Calculated properties

formula & symmetry & theory & result \\
\hline
C3H6PN & P21/m & r2SCAN+D4 & net magnetic moment 0.00 μB per atom \\
FeRuSb & F-43m & r2SCAN & formation energy -0.01 eV per atom \\
Lu$_2$CSe & R$\bar{3}$m & r2SCAN+rVV10 & volume 18.3 Å³ per atom \\
Zr$_2$Ir$_2$Sn & Immm & r2SCAN & formation energy -0.76 eV per atom \\